Calculated properties

When the neutral Fr vacancy (V_Fr) in FrCuCl3 (C2/c) (30-site supercell, all Δμ = 0 relative to the elemental phases) is calculated with r²SCAN+rVV10, the formation energy is 5.4 eV. When Hf2ZnC (Cmcm) is calculated with PET-MAD-S 1.6 (machine-learned potential), the shear modulus (Hill average) is 87.40 GPa, the Young's modulus (Hill average) is 214.8 GPa, the Poisson's ratio (Hill average) is 0.229, the longitudinal speed of sound in a polycrystal is 4.605 km/s, the transverse speed of sound in a polycrystal is 2.731 km/s and the elastic Debye temperature is 362.0 K. We ran AM05 on Al substituting for Ge in CaAu2Ge2 (I4/mmm) (1 in 10) (remark: doubtful: it includes the strain energy of another functional's geometry) and found that its substitution energy is -0.3 eV. When Sc6P3As2Sb (P-1) is calculated with r2SCAN meta-GGA, the density of states within about 0.4 eV of the Fermi level is 0.140 states/eV per atom. We ran r2SCAN meta-GGA on a Fe dopant on a Si site (Fe_Si) in Ir2Si (Pnma) (1-in-8 replacement) and found that its lattice constant a is 5.265 Å, its lattice constant b is 3.997 Å, its lattice constant c is 7.678 Å, its mean distance from the doped site to its 7 nearest neighbours is 2.533 Å and its change in volume per atom is 0.146 %. We ran HSE06 hybrid DFT on a neutral Se vacancy (site 3 of 5) in Cd4Hg2Se5Te (Cm) (36-atom cell) and found that its calculated widest gap near the Fermi level is 1.083 eV and its calculated gap between filled and empty levels is 1.083 eV. When the neutral Y vacancy (V_Y) in YRh7 (Fm-3m) (32 atoms per supercell) is calculated with GGA-PBEsol, the density of states within about 0.4 eV of the Fermi level is 1.138 states/eV per atom. When Hf2WGa2 (100) (P4/mbm) (d_slab = 3.4 Å) is calculated with v2-sregTM, the work function is 4.1 eV. We ran HSE06 hybrid DFT on a sheet of rhombohedral CrCl3 (R-3) (1 layer) and found that its ionization energy is 8.3 eV. When Si substituting for Ga (site 2 of 4) in Ga8PAs7 (R3) (1 in 16) is calculated with GGA-PBEsol, the calculated gap between filled and empty levels is 0.000 eV. We ran LDA (VWN) on Pb substituting for Ag in Na2AgCl3 (C2/m) (1 in 5) and found that its calculated widest gap near the Fermi level is 2.439 eV and its calculated gap between filled and empty levels is 0.000 eV. We ran r²SCAN+SOC on neutral antisite Ca on the Pt sublattice (Ca_Pt) (4-fold site) in Ca2Pt3CuAl4 (P-4m2) (30 atoms per supercell) and found that its density of states within about 0.4 eV of the Fermi level is 0.459 states/eV per atom. When Pd2AgB (R3m) is calculated with GGA-PBEsol, the density of states within about 0.4 eV of the Fermi level is 0.260 states/eV per atom. We ran r2SCAN meta-GGA on an O dopant on a P site (O_P) (site 2 of 6) in GaB5P6 (P3m1) (16.7% O-doped) and found that its lattice constant a is 3.255 Å, its lattice constant c is 15.99 Å, its mean distance from the doped site to its 3 nearest neighbours is 1.918 Å and its change in volume per atom is -5.283 %. We ran MACE-MPA-0 (machine-learned potential) on Th4Cu3AgAs4O4 (I-42m) and found that its bulk modulus is 127 GPa. When Be substituting for Pt in WPt2 (Immm) (1 in 18) is calculated with r2SCAN meta-GGA, the density of states within about 0.4 eV of the Fermi level is 0.498 states/eV per atom.